Calculated properties

| Formula | Space group | Case | Functional | Remark | Charge transition level ε(+3/+1) in the bulk, relative to the VBM [eV] | Charge transition level ε(+1/0) in the bulk, relative to the VBM [eV] | Charge transition level ε(0/-1) in the bulk, relative to the VBM [eV] |
|---|---|---|---|---|---|---|---|
| SiC | P63mc | interstitial N at the threading edge (a-type) dislocation, 4H polytype, Burgers vector 1/3⟨11-20⟩, line along [0001], glide plane (1-100), lowest core structure found, one defect per 10.1 Å of line | r²SCAN | not checked against measurements | 0.25 | 0.54 | 1.74 |